Computed values

compound	case	method	remark	result
H-covered Ru(0001) (θ = 1 ML, fcc sites)	N atom (in C6H16N, which has no bond to the surface; bonded to H and 3 C) of reacted NEt3 (turned into C6H16N (with H from the slab, with no bond to the surface)), adsorption density 0.99 nm⁻²	r²SCAN ΔSCF on r²SCAN+rVV10 geometries	not checked against measurements; other products may be lower	initial-state part of the N 1s shift (relative to N bonded to 3 C in gaseous NEt3, after adding the adsorbate-free surface's work function) 5.43 eV
clean (100)-oriented TiN surface	N atom (bonded to H and 2 C, and to Ti of the surface) of intact adsorbed HNMe2, adsorption density 0.86 nm⁻²	r²SCAN ΔSCF on r²SCAN+rVV10 geometries	its lab check passed, but had no case like this	N 1s BE shift from the substrate line (initial-state part only) 2.06 eV
clean (010)-oriented NiSi surface (Pnma convention, b shorter than a and c)	N atom (bonded to 3 C and Al) of intact adsorbed AlH3(NMe3), adsorption density 0.89 nm⁻²	r²SCAN ΔSCF on r²SCAN+rVV10 geometries	not checked against measurements; the thin slab distorts; the surface is metastable, as it has a lower form; at best metastable, as a reacted form is lower	initial-state part of the N 1s shift (relative to N bonded to 3 C and Al in gaseous AlH3(NMe3), after adding the adsorbate-free surface's work function) 2.06 eV
bare (0001) β-Si₃N₄	surface N atom (bonded to 2 Si, and to O of the adsorbate; 0.2 Å below the adsorbate-free surface's top heavy atom) beside reacted O3 (split into O (on Si) and O2 (on N and Si)), adsorption density 0.67 nm⁻²	r²SCAN ΔSCF on r²SCAN+rVV10 geometries	its lab check passed, but had no case like this; the surface is metastable, as it has a lower form; other products may be lower	N 1s BE shift from the substrate line (initial-state part only) 2.80 eV
unpassivated silicon (100) in the p(2×2) tilted-dimer structure	N atom (bonded to 2 H and N) of intact adsorbed N2H4, adsorption density 0.85 nm⁻²	r²SCAN ΔSCF on r²SCAN+rVV10 geometries	not checked against measurements; at best metastable, as a reacted form is lower	initial-state contribution to the N 1s core-level shift relative to N bonded to 2 H and N in gas-phase N₂H₄ 2.13 eV
clean (1̄11) face of HfO₂ in the monoclinic phase	N atom (bonded to N) of intact adsorbed N2O, adsorption density 0.76 nm⁻²	r²SCAN ΔSCF on r²SCAN+rVV10 geometries	not checked against measurements	initial-state term of ΔEB(N 1s) relative to N bonded to N in gaseous N₂O 0.99 eV
dried a-SiO₂ slab with a free OH coverage of 1.4 nm⁻² and strained Si exposed at the surface	N atom (bonded to H, N and C) of intact adsorbed benzotriazole, adsorption density 0.69 nm⁻²	r²SCAN ΔSCF on r²SCAN+rVV10 geometries	not checked against measurements; one small patch, and a learned potential made the glass; the surface is metastable, as it has a lower form	initial-state part of the N 1s shift (relative to N bonded to H, C and N in gaseous benzotriazole) 2.53 eV
SiO2 on Si3N4	N atom (bonded to 3 Si at 1.69 to 1.75 Å; 2.7 Å from the defect's centre; 6.5 Å into the amorphous Si3N4 from the interface) at an N vacancy (charge -2; spin moment 1 μB; 4.6 Å into the amorphous Si3N4 from the interface) in a stack	PBEsol ΔSCF on HSE06 geometries	atoms' shifts narrowly missed their lab check; one small model of the interface; atoms move off their sites	N 1s binding energy shift due to initial-state effects, relative to the line averaged over the interior of the amorphous Si₃N₄ before the defect is introduced -2.01 eV; screening contribution to the N 1s binding-energy shift with respect to the average inside the a-Si₃N₄ without the defect 0.15 eV